titanium (P6_3/mmc, No. 194), F–vacancy complex, F next to 5 Ti / r2SCAN / shortest F-Ti distance 2.12 Å / distance of F from the nearest ideal Ti site (a vacated one) 1.98 Å